DFT results

When an M-phase (P21/c) HfO2 (-111) film with 5 layers of metal ions and vacuum on both sides (O → NH substitution, 4 per 44 Å² on each side) is calculated with one-shot HSE06 on r2SCAN+rVV10 orbitals and geometries (remark: not checked against measurements; sensitive to the arrangement of H), the change in ionisation energy from the bare film (from the bulk band edge, mean of both faces) is -1.91 eV.

When a free-standing (111) film of 5 cation layers cut from polar orthorhombic (Pca21) Hf0.5Zr0.5O2 (polar axis c, Hf and Zr in alternate planes, with 3 H2O taken up on each face and 1 × (H⁺ taken off on the positive face and H⁺ added on the negative face) per 45 Å² cell) is calculated with one-shot HSE06 on r2SCAN+rVV10 orbitals and geometries (remark: not checked against measurements; sensitive to the arrangement of H), the change in ionisation energy from the bare film (from the bulk band edge, mean of both faces) is -0.73 eV.